Crystal	System	Method	Remark	Result
heavily Nb-doped In₂O₃ (Ia-3) with 3.12% substitution on the In sublattice (9.5×10²⁰ cm⁻³)	periodic array of neutral dopants, site beside 6 O, at the undoped r2SCAN lattice, site symmetry 2, no spin-orbit coupling	HSE06 on r2SCAN geometries	not checked against measurements; another form is close in energy, and other methods may prefer it	Fermi level above the conduction band edge 1.639 eV
GaAlAs₂ (space group P-4m2) in which Si replaces 6.25% of the Al atoms (6.8×10²⁰ cm⁻³)	ordered alloy, periodic array of neutral dopants, at the undoped r2SCAN lattice, no spin-orbit coupling	LAK on r2SCAN geometries	not checked against measurements	Fermi level above the conduction band edge (undoped host with as many electrons in rigid bands) 0.391 eV; density of states at the Fermi level (undoped host with as many electrons in rigid bands) 5.3e+21 per eV per cm³
heavily doped CdTe (F-43m) with 3.12% substitution of Te by I ([I] = 4.5×10²⁰ cm⁻³)	periodic array of neutral dopants, at the undoped r2SCAN+rVV10 lattice, no spin-orbit coupling	r²SCAN	not checked against measurements; the sampled k-points may miss some valleys	Fermi level above the conduction band edge (undoped host with as many electrons in jellium) 1.006 eV
heavily doped BP (F-43m) with 1.56% substitution of P by Se ([Se] = 6.7×10²⁰ cm⁻³)	periodic array of neutral dopants, at the undoped r2SCAN lattice, no spin-orbit coupling	r²SCAN	not checked against measurements	Fermi level above the conduction band edge (undoped host with as many electrons in rigid bands) 0.193 eV; density of states at the Fermi level (undoped host with as many electrons in rigid bands) 5.2e+21 per eV per cm³
heavily doped ZnSe (F-43m) with 3.12% substitution of Se by I ([I] = 6.9×10²⁰ cm⁻³)	periodic array of neutral dopants, at the undoped r2SCAN lattice, no spin-orbit coupling	LAK on r2SCAN geometries	not checked against measurements; the sampled k-points may miss some valleys	Fermi level above the conduction band edge 1.059 eV
3C-SiC (F-43m) with S on 3.12% of the C sites (1.5×10²¹ cm⁻³)	periodic array of neutral dopants, at the undoped r2SCAN lattice, no spin-orbit coupling	HSE06 on r2SCAN geometries	not checked against measurements	Fermi level above the conduction band edge (undoped host with as many electrons in jellium) 1.010 eV
heavily bromine-doped ZnSe (F-43m, 1.4×10²¹ dopant atoms/cm³ on 6.25% of the selenium sites)	periodic array of neutral dopants, at the undoped r2SCAN lattice, no spin-orbit coupling	r²SCAN	not checked against measurements; the sampled k-points may miss some valleys	Fermi level above the conduction band edge (undoped host with as many electrons in jellium) 1.354 eV
heavily doped GaP (F-43m) with 1.56% substitution of Ga by Si ([Si] = 3.9×10²⁰ cm⁻³)	periodic array of neutral dopants, at the undoped r2SCAN lattice, no spin-orbit coupling	r²SCAN	not checked against measurements	Fermi level above the conduction band edge (undoped host with as many electrons in rigid bands) 0.141 eV; density of states at the Fermi level (undoped host with as many electrons in rigid bands) 4.3e+21 per eV per cm³
Si3Ge (P-4m2) with Bi on 3.12% of the Ge sites (3.8×10²⁰ cm⁻³)	ordered alloy, periodic array of neutral dopants, at the undoped r2SCAN lattice, no spin-orbit coupling	TASK on r2SCAN geometries	not checked against measurements	Fermi level above the conduction band edge (undoped host with as many electrons in rigid bands) 0.347 eV; density of states at the Fermi level (undoped host with as many electrons in rigid bands) 2.8e+21 per eV per cm³
MgZnO2 (Pmc21) with F on 3.12% of the O sites (1.3×10²¹ cm⁻³)	ordered alloy, periodic array of neutral dopants, site beside 2 Mg and 2 Zn, at the undoped r2SCAN lattice, site symmetry m, no spin-orbit coupling	TASK on r2SCAN geometries	not checked against measurements; another form is close in energy, and other methods may prefer it	Fermi level above the conduction band edge (undoped host with as many electrons in jellium) 1.032 eV
Se-doped InN (P63mc, 2.78% of N sites substituted, 8.9×10²⁰ cm⁻³)	periodic array of neutral dopants, at the undoped r2SCAN lattice, no spin-orbit coupling	TASK on r2SCAN geometries	not checked against measurements	Fermi level above the conduction band edge (undoped host with as many electrons in rigid bands) 1.530 eV; density of states at the Fermi level (undoped host with as many electrons in rigid bands) 1.5e+21 per eV per cm³
InGaZnO4 (R3m) with Sc on 6.25% of the Zn sites (7.7×10²⁰ cm⁻³)	crystal with Ga and Zn in separate layers, periodic array of neutral dopants, at the undoped r2SCAN lattice, no spin-orbit coupling	LAK on r2SCAN geometries	not checked against measurements	Fermi level above the conduction band edge 0.953 eV
β-Ga₂O₃:Ce (C2/m, [Ce] = 6.3×10²⁰ cm⁻³, on 1.67% of Ga sites)	periodic array of neutral dopants, site beside 6 O, at the undoped r2SCAN lattice, no spin-orbit coupling	r²SCAN	not checked against measurements; dopant states pin the Fermi level, so the carrier count is an estimate	Fermi level above the conduction band edge (undoped host with as many electrons in rigid bands) 0.402 eV; density of states at the Fermi level (undoped host with as many electrons in rigid bands) 7.4e+20 per eV per cm³